{"formula": "amorphous ternary oxide containing indium and zinc in a mole ratio of 1 to 2", "case": "Zn atom (bonded to 4 O; 2.63 Å from the defect) at interstitial H (charge +1; as a hydroxyl; nearest metals Zn at 2.5 Å, Zn at 2.6 Å, Zn at 2.6 Å, Zn at 2.7 Å and Zn at 2.9 Å)", "xc": "r²SCAN", "remark": "such values missed their lab check; a learned potential made the glass", "⁶⁷Zn NMR quadrupolar coupling parameter C_Q [MHz]": 22.4, "electric field gradient asymmetry parameter": 0.62}
{"formula": "In-Ga-Zn oxide (amorphous, 1:2:1 metal atomic ratio)", "case": "Zn atom (bonded to 4 O at 1.93 to 2.02 Å), sample 6, generated by quenching, no defect introduced", "xc": "HSE06 on r2SCAN geometries", "remark": "such values missed their lab check; a learned potential made the glass", "⁶⁷Zn NMR quadrupolar coupling parameter C_Q [MHz]": -14.0}